Calculated properties

According to phonons alone in PBEsol, at 300 K, GaZr3N2 in No. 194 has a mean free path of electrons at 300 K of 3.2 nm.